Calculated properties

With LAK on r²SCAN geometries, we obtain for an In atom (bonded to 4 O and 1 H; to 6 O without the defect; 1.83 Å from the defect) at interstitial H (charge -1; as H on metal; nearest metals Ga at 1.8 Å, In at 1.8 Å, In at 2.9 Å, Ga at 3.0 Å and Ga at 3.3 Å) in amorphous InGaO_x (In/Ga = 2/1) (remark: such values missed their lab check, which had only other elements; a learned potential made the glass; usually not the lowest form at this charge) a ¹¹⁵In NMR quadrupolar coupling parameter C_Q of -190 MHz.
Calculations on the reaction O-Hf(C5H5)(NMe2)2* + iPrOH → O-Hf(C5H5)(NMe2)(OiPr)* + HNMe2 (co-reactant's ligand exchange; following O-H* + HfCp(NMe2)3 → O-Hf(C5H5)(NMe2)2* + HNMe2; the grafted Hf is bonded to one O of the surface) on low-cristobalite SiO$_2$(101) with 4.9 single silanol groups per square nanometre (1.63 nm² cell) with rev-vdW-DF2//r²SCAN+rVV10 (remark: r2SCAN+rVV10 missed its lab check on barriers; a higher saddle may lie on the way; a lower path may exist; other bonds change too) yield a barrier for the back reaction of the adsorbed products of 1.14 eV.
With B2GP-PLYP-D3(BJ)//ωB97X-D3(BJ), we obtain for the gas-phase DEA reaction TaHF + e⁻ → TaH⁻ + F (remark: not checked against measurements; a ground state's spin is unsure) a minimum energy thermochemically required for the reaction at 0 K of 5.69 eV.
With HSE, we obtain for a Si dangling bond (backed by three C) near the interface of SiO2 on the polar faces of 4H-SiC (0.8 Å into the 4H-SiC from interface 1, the Si face, (0001), of 4H-SiC against SiO2, total charge 0, reaction: Si-H + HCl → Si-Cl + H2) (remark: one path at one site in one model; not checked against measurements) a barrier for the forward reaction of 1.55 eV, a reverse barrier of 1.28 eV and an energy change of the reaction (products minus reactants) of 0.27 eV.